DFT results

Calculations on tetragonal Ta₅NbSi₄ (P4/m) with PET-OMAD-S (machine-learned potential) yield an enthalpy of formation of -0.66 eV/atom.
With LDA, we obtain for hexagonal Hf₄GePN₂ (P6̄m2) (remark: doubtful: it includes the strain energy of another functional's geometry) an enthalpy of formation of -1.55 eV/atom.
With r2SCAN+rVV10, we obtain for MnPd3Pt2 (C2) (remark: not the ground state) an enthalpy of formation of -0.31 eV/atom.
Calculations on hexagonal Ti₃Pd₃Ge₂Si (P6̄2m) with HSE06 (remark: doubtful: it includes the strain energy of another functional's geometry) yield an enthalpy of formation of -0.84 eV/atom.
With OFR2, we obtain for orthorhombic Cu₈GaGe₂ (Immm) (remark: doubtful: it includes the strain energy of another functional's geometry) an enthalpy of formation of 0.01 eV/atom.
Calculations on cubic BeCu₃S₄ (P4̄3m) with GAM yield an enthalpy of formation of -0.08 eV/atom.
Calculations on PdPtSe4 (P21/c) with rMS-RPBEl yield an enthalpy of formation of -0.10 eV/atom.
With PBEsol, we obtain for W8Sn (I4/mmm) an enthalpy of formation of 0.15 eV/atom.